| Crystal | Case | Theory | Remark | Electronic energy of the septet relative to the triplet [eV] |
|---|---|---|---|---|
| gaseous Fe(acac)3⁺ | triplet, cation of: tris(acetylacetonato)iron | ωB97M-V//ωB97X-D3(BJ) | a ground state's spin is unsure | -0.16 |